1. amorphous HfO2 on amorphous InGaZnO4, added Si atom (bonded to 4 O at 1.59 to 1.67 Å; 3.4 Å into the amorphous InGaZnO4 from the interface) at Si on Ga's site with added H (charge +2; 2.6 Å into the amorphous InGaZnO4 from the interface) in a stack: HSE (remark: one small model of the interface; includes a wider rearrangement of the stack) ground-state intrinsic atomic orbital charge q_IAO of Si 1.72 e
2. SiO₂/4H-SiC stack with (0001) and (000-1) interfaces, Si atom (bonded to 3 C at 1.84 to 1.85 Å; 2.2 Å from the defect's centre; 1.2 Å into the 4H-SiC from the interface at the Si face (0001) of 4H-SiC) at an O vacancy with added F (charge 0; spin moment 1 μB; 1.0 Å into the amorphous SiO2 from the interface at the Si face (0001) of 4H-SiC) in a stack: HSE (remark: one small model of the interface) ground-state intrinsic atomic orbital charge q_IAO of Si 0.91 e
3. Si₃N₄/GaN system (polar GaN orientations), Si atom (bonded to 1 O at 1.64 Å and 3 N at 1.75 to 1.80 Å; bonded to the added O; 1.0 Å into the amorphous Si3N4 from the interface at the N face (000-1) of GaN) at a Si dangling bond (backed by three N) with added OH (charge 0; 1.4 Å into the amorphous Si3N4 from the interface at the N face (000-1) of GaN) in a stack: HSE (remark: one small model of the interface) ground-state intrinsic atomic orbital charge q_IAO of Si 1.56 e
4. SiO₂/Si₀.₇₅Ge₀.₂₅(110) stack with the Si₀.₇₅Ge₀.₂₅ coherently strained to silicon, Si atom (bonded to 1 F at 1.62 Å and 3 Si at 2.34 to 2.37 Å; bonded to the added F; 1.0 Å into the Si0.75Ge0.25 from the interface) at a Si dangling bond (backed by three Si, a centre of the Pb family) with added F (charge 0; 0.3 Å into the Si0.75Ge0.25 from the interface) in a stack: HSE (remark: one small model of the interface) ground-state intrinsic atomic orbital charge q_IAO of Si 0.57 e